Compound & Case & Theory & Remark & Result \\
\hline
bare monoclinic WO₃(001) substrate & ordered monolayer of the phosphonic acid C7H9O3P (R-PO(OH)2 → RPO3H* + H*, R = benzyl, H* on a surface anion), 2-molecule cell, 3.69 molecules/nm² & r²SCAN+rVV10 on rev-vdW-DF2 geometries & not checked against measurements; protons moved, so the layer isn't quite the equation's product & per-molecule reaction energy ΔE_r (from the uncoated surface and gaseous reactant, ΔE_r < 0 favorable) -2.50 eV \\
indium gallium zinc oxide (InGaZnO₄) & primary knock-on oxygen atom, layered Ga/Zn-ordered phase, axes b < a < c, first shell 3 In and 1 Zn, N = 182, 0 K, initial velocity ~3° off [100], 60° from the nearest neighbour bond, In atom 3.9 Å along the track at 0.9 Å impact parameter & r²SCAN molecular dynamics & - & maximum PKA displacement at a recoil energy of 11.9 eV 2.70 Å; maximum PKA displacement at a recoil energy of 13.1 eV 3.05 Å; maximum PKA displacement at a recoil energy of 14.3 eV 4.25 Å \\